DFT results

HSE06 predicts that the (001) facet of Ti2Sn [I4/mmm, No. 139] (9.0 Å film) has a DOS within ~0.2 eV of E_F of 0.686 states/eV per atom.
r²SCAN gives In substituting for Sc in Sc2BiSe [R-3m] (1 in 14) a unit-cell parameter a of 4.094 Å, a lattice parameter c of 20.01 Å, an average distance from the dopant site to its 6 nearest neighbors of 3.064 Å and a relative change in volume per atom of 2.786 %.